Calculated properties

Q: What does HSE06 give for trigonal Zn4Cd4Se7Te in P3m1, trigonal (sheared by +6.75% between the [11-20] and [0001] axes)?
A: The theoretical band gap is 0.73 eV.

Q: What does HSEsol give for orthorhombic LaTiO3 (lanthanum titanium trioxide) in Imma, orthorhombic (with the lattice vectors of LaGaO3)?
A: The density of states within about 0.2 eV of the Fermi level is 0.317 states/eV per atom.

Q: What does PBEsol+DMFT give for tetragonal Ni2SrBa3Sb2O12 in P-4m2, tetragonal?
A: The largest lasting moment of a d shell in the paramagnet is 0.694 μB, the largest instantaneous moment of a d shell is 1.402 μB and the mass enhancement of the quasiparticles is 2.488.

Q: What does r2SCAN give for tetragonal TiTe3 (titanium tritelluride) in P4/mmm, tetragonal (with the lattice vectors of SnTe3)?
A: The density of states within about 0.2 eV of the Fermi level is 0.541 states/eV per atom, the spin polarisation near the Fermi level is 48.11 % and the largest spin moment on one atom is 1.670 μB.